Computed values

Q: What does r2SCAN+rVV10 give for CaCu4P2 in R-3m, No. 166?
A: The volumetric mass density is 5.81 g/cm^3, the signed distance to the hull of all other phases (positive above) is 41 meV/atom, the atomisation energy per atom is 4.17 eV/atom and the density of states at the Fermi level is 0.19 per eV per atom.

Q: What does r2SCAN+rVV10 give for K4OI2 in I4/mmm, No. 139?
A: The volumetric mass density is 3.01 g/cm^3, the signed distance to the hull of all other phases (positive above) is -9 meV/atom and the atomisation energy per atom is 2.88 eV/atom.

Task: estimate the r²SCAN result for Rb2TaNbO6 in R3m, No. 160.
Answer: volumetric mass density 6.66 g/cm^3, signed distance to the hull of all other phases (positive above) 28 meV/atom and atomisation energy per atom 6.06 eV/atom

Task: estimate the r²SCAN result for PbSiO4 in I4_1/amd, No. 141.
Answer: volumetric mass density 7.13 g/cm^3, signed distance to the hull of all other phases (positive above) 131 meV/atom and atomisation energy per atom 5.00 eV/atom

Q: What does r²SCAN give for LiAuAl2Te4 in I-4, No. 82?
A: The volumetric mass density is 5.33 g/cm^3, the signed distance to the hull of all other phases (positive above) is 23 meV/atom and the atomisation energy per atom is 3.26 eV/atom.

Q: What does rev-vdW-DF2 give for AuICl2 in C2/m, No. 12?
A: The volumetric mass density is 5.48 g/cm^3 and the signed distance to the hull of all other phases (positive above) is -30 meV/atom.

Q: What does r²SCAN give for RbHgF3 in P2_1/m, No. 11?
A: The volumetric mass density is 4.65 g/cm^3 and the atomisation energy per atom is 2.87 eV/atom.

Q: What does r2SCAN+rVV10 give for Li3SbS4 in Pmn21?
A: The volumetric mass density is 2.61 g/cm^3, the signed distance to the hull of all other phases (positive above) is -22 meV/atom and the atomisation energy per atom is 3.48 eV/atom.

Task: estimate the r2SCAN+D4 result for β-antimony tribromide.
Answer: volumetric mass density 4.35 g/cm^3 and signed distance to the hull of all other phases (positive above) -257 meV/atom
Measurements on SbBr3 (phase not stated) find a density of 4.35 g/cm³ (298 K).

Task: estimate the r²SCAN result for NaLi2TaS4 in I-42m, No. 121.
Answer: volumetric mass density 3.08 g/cm^3, signed distance to the hull of all other phases (positive above) 23 meV/atom and atomisation energy per atom 4.35 eV/atom

Task: estimate the r²SCAN result for Zr6RhBi2 in P-62m.
Answer: volumetric mass density 8.74 g/cm^3, signed distance to the hull of all other phases (positive above) -48 meV/atom, atomisation energy per atom 5.43 eV/atom and density of states at the Fermi level 0.61 per eV per atom

Task: estimate the r²SCAN result for Tl2U2O7 in C2/m, No. 12.
Answer: volumetric mass density 8.27 g/cm^3, signed distance to the hull of all other phases (positive above) 33 meV/atom and atomisation energy per atom 5.82 eV/atom

Q: What does r2SCAN+rVV10 give for K2SnBi in P4/mmm, No. 123?
A: The volumetric mass density is 5.22 g/cm^3, the signed distance to the hull of all other phases (positive above) is 187 meV/atom, the atomisation energy per atom is 2.24 eV/atom and the density of states at the Fermi level is 0.47 per eV per atom.

Q: What does r²SCAN give for TiAuGa in F-43m, No. 216?
A: The volumetric mass density is 9.44 g/cm^3, the signed distance to the hull of all other phases (positive above) is 12 meV/atom and the atomisation energy per atom is 4.10 eV/atom.

Q: What does r²SCAN give for Zr2AsSe in R-3m?
A: The volumetric mass density is 6.67 g/cm^3, the signed distance to the hull of all other phases (positive above) is 150 meV/atom, the atomisation energy per atom is 5.49 eV/atom and the density of states at the Fermi level is 0.48 per eV per atom.

Q: What does r²SCAN give for Mo6BC2 in P-31m, No. 162?
A: The volumetric mass density is 8.89 g/cm^3, the atomisation energy per atom is 6.25 eV/atom and the density of states at the Fermi level is 0.47 per eV per atom.

Q: What does r²SCAN give for Ag4ICl5 in C2/m, No. 12?
A: The volumetric mass density is 5.13 g/cm^3, the signed distance to the hull of all other phases (positive above) is 19 meV/atom and the atomisation energy per atom is 2.47 eV/atom.

Q: What does GGA-PBEsol give for Ca3Al8B12 in P4/mmm?
A: The volumetric mass density is 2.52 g/cm^3 and the density of states at the Fermi level is 0.16 per eV per atom.

Task: estimate the r²SCAN result for MgZr in Pm-3m, No. 221.
Answer: volumetric mass density 4.40 g/cm^3, atomisation energy per atom 3.62 eV/atom and density of states at the Fermi level 0.485 per eV per atom

Q: What does r²SCAN give for CaPdZn in Pnma, No. 62?
A: The volumetric mass density is 5.88 g/cm^3, the signed distance to the hull of all other phases (positive above) is -16 meV/atom, the atomisation energy per atom is 3.20 eV/atom and the density of states at the Fermi level is 0.35 per eV per atom.

Task: estimate the r²SCAN result for reidite (zirconium orthosilicate).
Answer: volumetric mass density 5.15 g/cm^3, signed distance to the hull of all other phases (positive above) 69 meV/atom and atomisation energy per atom 6.97 eV/atom
Experiment gives it a density of 5.19 g/cm³ (scheelite type).

Task: estimate the r2SCAN+D4 result for Mo2TeS3 in P3m1.
Answer: volumetric mass density 5.81 g/cm^3 and signed distance to the hull of all other phases (positive above) 56 meV/atom

Q: What does r2SCAN+U give for Li2MnWO6 in R3?
A: The volumetric mass density is 6.13 g/cm^3 and the signed distance to the hull of all other phases (positive above) is 46 meV/atom.

Q: What does GGA-PBEsol give for LaMnH9 in P-6m2, No. 187?
A: The volumetric mass density is 4.35 g/cm^3 and the density of states at the Fermi level is 0.15 per eV per atom.